Computed values

Crystal, System, Theory, Remark, Quadrupole coupling C_Q of ¹¹⁵In [MHz], Field-gradient asymmetry η
amorphous In-Zn mixed oxide with a molar In-to-Zn ratio of 5:1, "In atom (bonded to 6 O; 3.50 Å from the defect) at an O vacancy (charge +2; the missing O was bonded to 3 In and 1 Zn; nearest metals In at 2.2 Å, In at 2.3 Å, Zn at 2.7 Å, In at 2.7 Å and In at 3.4 Å)", DFT-r2SCAN, "such values missed their lab check, which had only other elements; a learned potential made the glass", -81, 0.89